Calculated properties

HSE06 predicts that the vacancy–C complex (V<sub>Si</sub>–C<sub>Si</sub>) in α-quartz silicon dioxide (charge -3, spin 1/2, about C1 symmetry, nucleus: O with 1 Si at 1.58 Å, 2.26 Å from the atom with the most spin) (remark: HSE06, which gave the structure, may spread the hole too far) has a principal ¹⁷O hyperfine value (smallest in size) of -79.4 MHz, a principal ¹⁷O hyperfine value (middle in size) of -79.8 MHz, a principal ¹⁷O hyperfine value (largest in size) of -241 MHz and a core-polarization part of the isotropic ¹⁷O hyperfine coupling of 44.6 MHz.